| crystal | symmetry | system | method | remark | result |
|---|---|---|---|---|---|
| BaMg2As2 | Fddd | - | HSE06 | doubtful: it includes the strain energy of another functional's geometry | energy difference ΔE with respect to the I4/mmm phase 28.76 meV/atom |
| PbZnBa2 | Fm-3m | - | SevenNet-0 (machine-learned potential) | without LO-TO splitting | maximum zone-center phonon frequency (no LO-TO splitting) 57 cm⁻¹ |
| delta-Pd2Al3 | P-3m1 | at 4.5 GPa | PBEsol | - | volume 15.3 Å3/atom |
| Ga2AgNaS2Te2 | C2 | lattice parameters set to NaAgAl2S2Te2 values | HSE06 | - | computed band gap Eg 2.27 eV |
| Ga2Zn2O5 | R3m | - | HSE06 | - | heat of formation -1.72 eV per atom |
| Cd3SnSe4 | I-42m | - | r2SCAN | doubtful | electron effective mass m* 0.80 m0 |
| PtNiCu2 | P4/mmm | - | EAM (force field) | - | volume 11.7 Å3/atom |
| Ga2In2BAs5 | I-4m2 | - | HSE06 | - | heat of formation -0.16 eV per atom |
| PdFe7 | Im-3m | - | r2SCAN | without LO-TO splitting | maximum zone-center phonon frequency (no LO-TO splitting) 307 cm⁻¹ |
| Ti2N2S | P-3m1 | - | PBEsol | - | heat of formation -1.52 eV per atom |
| YCN2F | Cmcm | - | PBEsol | - | hole effective mass mh* harmonically averaged over directions 0.861 m0; Voigt–Reuss–Hill shear modulus 53.39 GPa; Young's modulus (Voigt–Reuss–Hill average) 133.7 GPa; Poisson's ratio (Voigt–Reuss–Hill average) 0.252; speed of sound (longitudinal, polycrystalline) 6.146 km s⁻¹ |
| Th2P2Se | P-3m1 | - | LDA+SOC | - | Voigt–Reuss–Hill shear modulus 28.04 GPa; Young's modulus (Voigt–Reuss–Hill average) 76.49 GPa; elastic stiffness constant C11 131.7 GPa; elastic stiffness constant C12 78.43 GPa; elastic stiffness constant C13 84.27 GPa; elastic stiffness constant C33 97.55 GPa |
| Y2SiSe | P4/mmm | - | HSE06 | - | elastic stiffness constant C13 23.07 GPa; elastic stiffness constant C33 198.2 GPa; elastic stiffness constant C44 38.46 GPa; Poisson's ratio (Voigt–Reuss–Hill average) 0.240; speed of sound (longitudinal, polycrystalline) 5.363 km s⁻¹; transverse sound velocity vt of the polycrystalline aggregate 3.136 km s⁻¹ |
| ordered PtSe1.5Te0.5 | P3m1 | ε_[1-100] = +1%, uniaxial | optPBE-vdW | - | DOS near EF (about ±0.2 eV) 0.310 states/eV per atom; strain-induced change in total energy 0.693 meV/atom; longitudinal stress in uniaxial tension (+) or compression (−) 0.996 GPa |
| Hf2N2Se | Immm | - | TPSS | doubtful | electron effective mass m* 0.42 m0 |
| NbHf2C3 | P-3m1 | ε_[0001] = +1.6%, uniaxial | r2SCAN | - | volume 12.2 Å3/atom |